First-principles data

Compound; System; Theory; Computed lowest direct band-gap energy E_dir [eV]
rhombohedral GeTe; -; DFT (PBE); 0.848
cubic BiAgCs2Cl6; at 2 GPa; DFT (PBEsol); 2.672